Q: What does HSE06 give for Nb4N5 (I4/m) (remark: without LO-TO splitting)?
A: The highest zone-center phonon is 676 cm-1.

Task: estimate the MACE-MPA-0+D3(BJ) (machine-learned potential) result for SiBr2Cl (C2/m) (under 1 GPa) (remark: without LO-TO splitting).
Answer: highest zone-center phonon 604 cm-1

Task: estimate the PET-MAD-S 1.6 (machine-learned potential) result for Mo4C3 (Cmmm) (remark: without LO-TO splitting).
Answer: highest zone-center phonon 707 cm-1

Q: What does r²SCAN+D3(BJ) give for RbNa2SbO4 (I-42m) (remark: without LO-TO splitting)?
A: The highest zone-center phonon is 724 cm-1.

Q: What does PET-MAD-S 1.6+D3(BJ) (machine-learned potential) give for Ba4Ge3O10 (I4/mmm) (uniaxial strain ε = +1.5% along [110]) (remark: without LO-TO splitting)?
A: The highest zone-center phonon is 625 cm-1.

Q: What does HSE06 give for Ca2Mg2Au4AlGa (C222) (remark: without LO-TO splitting)?
A: The highest zone-center phonon is 309 cm-1.

Task: estimate the BEEF-vdW result for HSbS2 (C2/m) (+1.6% biaxial strain in the (010) plane) (remark: without LO-TO splitting).
Answer: highest zone-center phonon 2593 cm-1

Task: estimate the MACE-MPA-0+D3(BJ) (machine-learned potential) result for β-Cu2HgI4 (I-42m) (+1.5% uniaxial strain along [001]) (remark: without LO-TO splitting).
Answer: highest zone-center phonon 140 cm-1

Q: What does PBEsol give for MgZn4S3Se2 (R3m) (uniaxial strain ε = +1.2% along [1-100]) (remark: without LO-TO splitting)?
A: The highest zone-center phonon is 377 cm-1.

Q: What does PBEsol give for ordered In1.5Al0.5P (Ibam) (remark: without LO-TO splitting)?
A: The highest zone-center phonon is 422 cm-1.

Q: What does Stillinger-Weber (force field) give for ordered CdS0.75Se0.25 (Cm) (remark: without LO-TO splitting)?
A: The highest zone-center phonon is 376 cm-1.

Q: What does HSE06 give for NaMnCl3 (R-3) (+3% biaxial strain in the (11-20) plane, other dimensions held) (remark: without LO-TO splitting)?
A: The highest zone-center phonon is 223 cm-1.